LDA gives CdTeMoO6 (P-421m) (under biaxial strain of +2% in the (001) plane) a calculated energy band gap of 2.83 eV. Measurements on unstrained CdTeMoO6 (tetragonal, P-421m) find a band gap of 3.59 eV.

PBE0@PBE predicts that Zr2N2O (P21/m) (under biaxial strain of +3% in the (001) plane) has a calculated energy band gap of 3.00 eV.

GW (G0W0 from PBE) gives InScO3 (P63/mmc) a calculated energy band gap of 3.63 eV.

HSE06@PBE gives Sn2GeSiO8 (I-4) a calculated energy band gap of 2.98 eV.

LDA predicts that Ga8Te3Se3S2 (Pm) has a calculated energy band gap of 0.36 eV.

GLLB-SC predicts that In6Ga6TeS2Se9 (P31m) (+2.4% biaxial strain in the (0001) plane) has a calculated energy band gap of 0.61 eV.

HSE06@PBE predicts that HfSn3S2Se6 (P3m1) (under biaxial strain of +0.8% in the (0001) plane) has a calculated energy band gap of 1.21 eV.

PBE0 predicts that SiGe (P3m1) (+2.4% uniaxial strain along [11-20]) has a calculated energy band gap of 1.37 eV. In experiments on Si0.5Ge0.5 (alloy, amorphous), the optical gap is 1.45 eV (film, hydrogenated a-Si,Ge:H, about 50 at.% Ge, glow discharge, Tauc plot).

HSE06 predicts that cubic perovskite magnesium metatitanate has a calculated energy band gap of 3.10 eV. When MgTiO3 (geikielite, R-3) is measured, the band gap is 3.7 eV.

PBE gives SnWO5 (Pmn21) (+1.5% strain applied along the [100] axis) a calculated energy band gap of 0.84 eV.

PBE0 gives ordered MoSe0.5Te1.5 (P3m1) (+1.6% strain applied along the [0001] axis) (remark: doubtful: the pseudopotential, basis or grid may have caused an error) a calculated energy band gap of 1.78 eV.

HSE06 gives Ta4VCr2N7 (C2/m) a calculated energy band gap of 0.00 eV.